DFT results

| Formula | Symmetry | System | Method | Result |
|---|---|---|---|---|
| ZrTi₂Pt₃Si₃ | P3m1 | -2% (0001) biaxial strain | DFT (r2SCAN) | calculated smallest direct gap 1.649 eV |
| YAgAs | P-6m2 | in the YPdAs lattice | SCAN | density of states within about 0.2 eV of the Fermi level 0.487 states/eV per atom; mean Fermi velocity 4.933 10⁵ m/s |
| InPS₃Se | P1 | - | PBEsol+D3 | hole mass (harmonic mean over directions) 0.787 m_e |
| ordered CsLaS₀.₅Se₁.₅ | P3m1 | - | DFT-PBEsol | hole mass (harmonic mean over directions) 0.868 m_e; shear modulus (Hill average) 19.05 GPa; Young's modulus (Hill average) 48.49 GPa; elastic constant C11 61.74 GPa; elastic constant C12 24.03 GPa |